First-principles data

Q: What does PET-OMat-S (machine-learned potential) give for cubic F12Mg4NaRb3 (Im-3m)?
A: The volume is 13.6 Å³/atom.

Task: estimate the DFT-PBEsol result for NbMo3 (P-1).
Answer: density of states within about 0.4 eV of the Fermi level 0.526 states/eV per atom and energy relative to the P2/m order -6.678 meV/atom

Task: estimate the DFT-HSE06 result for tetragonal Al2LaLuO6 (I-42m).
Answer: theoretical smallest direct gap 5.371 eV

Task: estimate the DFT-PBE result for orthorhombic Ge2O8SiW (Immm) ((001) biaxial strain, ε = -2.4%).
Answer: lattice constant a 5.824 Å, lattice constant b 6.127 Å, lattice constant c 6.419 Å, density 7.035 g/cm³, mean distance to the nearest neighbour 1.847 Å and shortest distance from O to its first shell of neighbours 1.751 Å